{"formula": "Sn₂Cu₄Sc₃", "sg": "P31m, #157", "case": "neutral Sc monovacancy (V_Sc), supercell size: 27 atoms, reference: pure elements", "xc": "PET-OMAD-S (machine-learned potential)", "defect formation enthalpy ΔHf [eV]": 2.42}
{"formula": "Zr₂Sb", "sg": "I4/mmm, #139", "case": "neutral Zr monovacancy (V_Zr) (8-fold site), Zr-rich environment, 30 atoms per supercell", "xc": "PET-OMat-S (machine-learned potential)", "defect formation enthalpy ΔHf [eV]": 0.94}
{"formula": "Mg₂Sr₅Ba₅", "sg": "C2/m, #12", "case": "neutral Sr monovacancy (V_Sr) (12-fold site), supercell size: 36 atoms, reference: pure elements", "xc": "r2SCAN+D3(BJ)", "defect formation enthalpy ΔHf [eV]": 1.07}
{"formula": "Pt₅LaSb", "sg": "P1̄, #2", "case": "neutral Sb-on-Pt antisite defect (Sb_Pt) (site 1 of 5), supercell size: 42 atoms, reference: pure elements", "xc": "r2SCAN", "defect formation enthalpy ΔHf [eV]": 0.00}
{"formula": "Ta13W3", "sg": "Amm2", "case": "neutral W vacancy (next to 7 Ta and 1 W), 32-atom cell, W-rich", "xc": "r2SCAN+D3(BJ)", "defect formation enthalpy ΔHf [eV]": 3.46}
{"formula": "Ti₆CN₂O₃", "sg": "P1̄, #2", "case": "neutral C-on-N antisite defect (C_N), supercell size: 36 atoms, reference: pure elements", "xc": "PET-OMAD-S (machine-learned potential)", "defect formation enthalpy ΔHf [eV]": 1.55}
{"formula": "Ga₂CuSc₂", "sg": "C2/m, #12", "case": "neutral Cu-on-Sc antisite defect (Cu_Sc) (10-fold site), supercell size: 30 atoms, reference: pure elements", "xc": "HSE06", "remark": "doubtful: it includes the strain energy of another functional's geometry", "defect formation enthalpy ΔHf [eV]": 1.81}
{"formula": "mercury(II) selenide (HgSe)", "sg": "Pnma, #62", "case": "neutral Hg interstitial (Hgᵢ), Hg-rich environment, 32 atoms per supercell", "xc": "r2SCAN+D4", "remark": "doubtful: it includes the strain energy of another functional's geometry", "defect formation enthalpy ΔHf [eV]": 1.37}
{"formula": "Zr₈La", "sg": "I4/mmm, #139", "case": "neutral Zr monovacancy (V_Zr) (next to 1 La and 11 Zr), Zr-rich environment, 27 atoms per supercell", "xc": "LDA", "remark": "doubtful: it includes the strain energy of another functional's geometry", "defect formation enthalpy ΔHf [eV]": 1.62}
{"formula": "Sc3Rh7P4", "sg": "C2/m", "case": "neutral Rh vacancy (site 2 of 4), 28-atom cell, from the pure elements", "xc": "HSE06", "remark": "doubtful: it includes the strain energy of another functional's geometry", "defect formation enthalpy ΔHf [eV]": 2.32}
{"formula": "Zn₃Cd₃Mg₂S₈", "sg": "Pm, #6", "case": "neutral Cd monovacancy (V_Cd) (site 2 of 3), supercell size: 32 atoms, reference: pure elements", "xc": "PET-MAD-S 1.6 (machine-learned potential)", "defect formation enthalpy ΔHf [eV]": 4.41}
{"formula": "Zn₄Ag", "sg": "I4/mmm, #139", "case": "neutral Ag monovacancy (V_Ag), Ag-rich environment, 25 atoms per supercell", "xc": "SevenNet-l3i5 (machine-learned potential)", "defect formation enthalpy ΔHf [eV]": 0.53}
{"formula": "Al₂TaTi₅C₄", "sg": "P3̄m1, #164", "case": "neutral Ti monovacancy (V_Ti) (site 3 of 3), supercell size: 48 atoms, reference: pure elements", "xc": "HSE06", "remark": "doubtful: it includes the strain energy of another functional's geometry", "defect formation enthalpy ΔHf [eV]": 8.05}
{"formula": "FeCoGa2", "sg": "P4/mmm", "case": "neutral Fe vacancy, 32-atom cell, from the pure elements", "xc": "PET-OMat-S (machine-learned potential)", "defect formation enthalpy ΔHf [eV]": 0.18}
{"formula": "Zn₆CdMgS₈", "sg": "P4̄2m, #111", "case": "neutral Zn-on-S antisite defect (Zn_S) (next to 1 Mg and 3 Zn), supercell size: 32 atoms, reference: pure elements", "xc": "SCAN+rVV10", "remark": "doubtful: it includes the strain energy of another functional's geometry", "defect formation enthalpy ΔHf [eV]": 5.31}
{"formula": "WK₃S₄", "sg": "I4̄3m, #217", "case": "neutral K monovacancy (V_K), supercell size: 32 atoms, reference: pure elements", "xc": "r2SCAN", "defect formation enthalpy ΔHf [eV]": 1.09}